At the DFT-LDA level, GeSi2 (No. 12) (uniaxially strained by +1.5% along [100]) shows a hole conductivity effective mass (directional harmonic mean) of 0.201 m0.